rev-vdW-DF2 run on Al(CH3)Cl* → Al(CH3)* + Cl* on the Al-terminated Al3Ti(110) surface finished: length of the breaking Al-Cl bond in the transition state = 3.30 angstrom, ν‡ (magnitude of the imaginary frequency, fixed slab) = 55 cm^-1, Q_ads^TS (Bader, net) = -0.83 e, ZPVE correction to the forward barrier height = -0.01 eV